Computed values

1. monoclinic hafnium oxide, S dopant on an O site paired with a C dopant on an O site, in its lowest form at each charge: HSE (remark: the supercell may bias an open shell's anisotropy; its two charges lie on unlike sites or axes; not checked against measurements) thermodynamic transition level ε(+1/0) relative to the valence band maximum at a hydrostatic volumetric strain of -1.5% 3.065 eV, thermodynamic transition level ε(+1/0) relative to the valence band maximum at a hydrostatic volumetric strain of +1.5% 3.048 eV, Fermi level above E$_{V}$ at which the stable charge state changes between +1 and 0, with -2% biaxial strain in the (001) plane 3.071 eV, Fermi level above E$_{V}$ at which the stable charge state changes between +1 and 0, with +2% biaxial strain in the (001) plane 3.092 eV, Fermi level above E$_{V}$ at which the stable charge state changes between +1 and 0, at -1% strain under uniaxial stress along [100] 3.025 eV, Fermi level above E$_{V}$ at which the stable charge state changes between +1 and 0, at +1% strain under uniaxial stress along [100] 3.084 eV